Computed values

* rhombohedral rubidium lithium zinc fluoride Rb2LiZnF6 in R-3m, rhombohedral: r²SCAN states at the Fermi level 0.74 per eV per atom
* hexagonal ZrTiSbAs in P-6m2, hexagonal: r²SCAN states at the Fermi level 0.36 per eV per atom
* MnNi12Sb3 in P4/mmm: r²SCAN states at the Fermi level 0.60 per eV per atom
* monoclinic SrIrGa intermetallic in C2/m, monoclinic: r²SCAN states at the Fermi level 0.68 per eV per atom
* La4ZnIn in C2/m: r²SCAN states at the Fermi level 0.77 per eV per atom
* orthorhombic Zr3Fe4Ge2Si2 in Immm, orthorhombic: r²SCAN states at the Fermi level 0.51 per eV per atom
* tetragonal YZn4Ga3 intermetallic in P4/mmm, tetragonal: r²SCAN states at the Fermi level 0.20 per eV per atom
* Y3CuSi2 in Pnma: r²SCAN states at the Fermi level 0.59 per eV per atom